DFT results

According to GGA-PBEsol, tetragonal DyMn2Si2 (space group I4/mmm) has a density of states within about 0.2 eV of the Fermi level of 1.838 states/eV per atom, a spin polarisation near the Fermi level of -73.42 % and a largest spin moment on one atom of 4.758 μB. According to DFT-LDA, orthorhombic PbSi3CGe3 (space group Amm2) (on the lattice of SnSi3CGe3) has a density of states within about 0.2 eV of the Fermi level of 0.270 states/eV per atom. According to HSE, tetragonal LaCoAl5 (space group P4/mmm) has a density of states within about 0.2 eV of the Fermi level of 0.214 states/eV per atom. At the r²SCAN level, orthorhombic TaPt2 (space group Cmcm) (-1.5% uniaxial strain along [100]) shows a density of states within about 0.2 eV of the Fermi level of 0.357 states/eV per atom, an energy relative to the unstrained cell of 4.318 meV/atom and a uniaxial stress, positive in tension of -5.888 GPa. According to HSE03, orthorhombic NiSn (space group Pmmn) has a density of states within about 0.2 eV of the Fermi level of 0.298 states/eV per atom and a mean Fermi velocity of 7.581 10⁵ m/s. According to WC, cubic Cu2In (space group Fd-3m) has a density of states within about 0.2 eV of the Fermi level of 0.233 states/eV per atom. According to r²SCAN, monoclinic VW2N3 (space group Cm) has a density of states within about 0.2 eV of the Fermi level of 0.518 states/eV per atom, a Drude plasma energy (mean over directions) of 6.303 eV and a resistivity times mean free path, ρλ (mean over directions) of 6.694 10⁻¹⁶ Ω m². According to HSE12s+SOC, hexagonal ZrW2C (space group P63/mmc) has a density of states within about 0.2 eV of the Fermi level of 0.542 states/eV per atom.